First-principles data

Crystal	System	Functional	Remark	Result
F⁻ formation from gaseous MoF₂Cl₂ by electron-induced ion-pair dissociation, leaving MoFCl₂⁺	-	PBE0-D3(BJ)//ωB97X-D3(BJ)	not checked against measurements	thermochemical threshold energy at 0 K 10.39 eV
ethylenediamine-mediated aqueous Si–N bond hydrolysis in the Si(NHSiH₃)₂(OH)-NHSiH₃ cluster model of SiN_x	3 additional explicit water molecules, 1 M etchant, associative mechanism	PBE0-D3(BJ)/SMD//B3LYP-D4	this method missed its lab check; in ωB97M-V/SMD it lies below a neighboring minimum, so is no barrier from that side	Gibbs energy of the second transition state relative to the separated reactants (H transfer, 25 °C) 55.0 kJ/mol; Gibbs energy of the fourth transition state relative to the separated reactants (Si-N breaks, 25 °C) 32.9 kJ/mol
W(110)/amorphous SiO₂/W(110) with an excess of 1.8 O atoms nm⁻²	W atom (bonded to 2 O at 2.14 Å and 9 W at 2.64 to 3.20 Å; in the electrode's outer plane) in a stack	PBEsol ΔSCF on r²SCAN geometries	atoms' shifts narrowly missed their lab check; one small model of the interface; the stack has a lower, rebuilt form	core-level W 4f7/2 binding energy (from the Fermi level, calibrated to one measured line) 31.26 eV; core-level W 4f binding-energy shift (relative to the mean line inside the electrode) 0.11 eV; initial-state part of the W 4f shift (relative to the mean line inside the electrode) 0.21 eV; final-state (screening) part of the W 4f shift (relative to the mean line inside the electrode) -0.10 eV
polar orthorhombic (Pca21) HfO2 with Gd on 6.25% of the cation sites and compensating vacancies on 1.56% of the O sites	(001) film at 0% biaxial strain, one quasi-random Hf30Gd2O63 cell, single domain, axis 1 the long one and 3 along the polarization as counted from fluorite	r²SCAN+rVV10	not checked against measurements	elastic constant C11 384 GPa; elastic constant C22 393 GPa; elastic constant C33 387 GPa; elastic constant C23 129 GPa; elastic constant C13 117 GPa; elastic constant C12 151 GPa